First-principles data

| Compound | Case | Functional | Remark | Result |
|---|---|---|---|---|
| the reaction CH3NH* → CH3N* + H* on Al-terminated RuAl(100) | - | harmonic transition-state theory on r²SCAN+rVV10//rev-vdW-DF2 | the same calculation in rev-vdW-DF2 missed its lab check on barriers | log10 of the forward rate coefficient in s⁻¹ at 200 °C 0.2; log10 of the forward rate coefficient in s⁻¹ at 300 °C 2.6; log10 of the forward rate coefficient in s⁻¹ at 400 °C 4.3; log10 of the backward rate constant in site⁻¹ s⁻¹ at 300 °C and unit coverages 7.9 |
| ruthenium (0001) surface, bare before adsorption, with 4.0 × 10¹⁴ O atoms/cm² adsorbed | removal of one surface atom as Ru(g), 0.76 nm² surface cell | r²SCAN+rVV10 | not checked against measurements; an upper bound | energy cost of removal at the easiest site found, with any ligands abstracted from the surface 8.79 eV |
| reaction Ta(N(CH3)2)2N* → Ta(N(CH3)2)N* + N(CH3)2* on N-terminated ε-TaN(10-11) | - | optB88-vdW//rev-vdW-DF2 | this method puts whole depositions too far uphill | reaction energy E_rxn, non-interacting separate adsorbates 0.42 eV |
| bixbyite In2O3 | indium-vacancy-assisted migration of indium-site tin, path: the lowest for long-range travel, charge -2 | r²SCAN | a rival form or path lies close; not checked against measurements | activation volume for migration (positive when the barrier increases with pressure) 1.4 Å³; dE_m/dε for in-plane biaxial strain, (001) plane (ε > 0 in tension, min. over orientations) -128 meV/%; biaxial strain sensitivity of the activation energy for migration, (001) plane, tension positive, signed maximum over orientations 98 meV/%; min. dE_m/dε over orientations (uniaxial stress ∥ [110], tensile ε > 0) -54 meV/%; maximum strain derivative of the migration barrier over orientations, uniaxial stress along [110] (tensile strain positive) 75 meV/% |
| In-Ga-Zn oxide (amorphous, 5:1:6 metal atomic ratio) | Zn atom (neighbours O at 1.97, 1.99, 2.00 and 2.01 Å; nearest metal Zn at 2.64 Å; 4.08 Å from the defect) at an O vacancy (charge +1; the missing O was bonded to 1 In and 3 Zn; nearest metals In at 1.6 Å, Zn at 2.0 Å, Zn at 2.2 Å, Zn at 2.6 Å and Zn at 3.0 Å) | LAK on r²SCAN geometries | not checked against measurements; a learned potential made the glass; the isotropic part lacks core polarization; this form is never the stable one in HSE06 | zinc-67 isotropic hyperfine constant 9.9 MHz; zinc-67 principal hyperfine parameter A of smallest magnitude 8.9 MHz; principal ⁶⁷Zn hyperfine coupling constant of intermediate magnitude 9.3 MHz; ⁶⁷Zn hyperfine principal value (largest in magnitude) 11.3 MHz |
| hydrogen-terminated silicon (110) surface with one H atom on each topmost Si | reaction Si-H* + MoO2Cl2 → Si-(MoO2Cl2·H)*, 1.25 nm² supercell | HSE06-D3(BJ)//r²SCAN+rVV10 | r2SCAN+rVV10 missed its lab check on barriers | ΔE‡ (from the adsorbed state) 0.80 eV; apparent activation energy relative to the separated reactants 0.30 eV |
| HCOOH* → COOH* + H* on Mo(110) already carrying 2.7 × 10¹⁴ CH2CHCH2/cm² | surface cell area 1.12 nm² | rev-vdW-DF2 | - | C–H distance in the transition state, breaking bond 1.41 Å; ν_imag of the transition state (magnitude, slab frozen) 518 cm^-1; Bader charge on the adsorbate in the transition state (net) -1.04 e; ΔZPE‡ (forward) -0.13 eV |
| single Sn atom on freestanding pristine monolayer 1T-PtS2 | - | RPBE on r²SCAN+rVV10 geometries | the same calculation in r2SCAN+rVV10 missed its lab check; may not be converged | E_b at the lowest-energy site, relative to the free atom (positive = bound) 1.38 eV; saddle-point energy for permeation relative to the free atom 1.54 eV |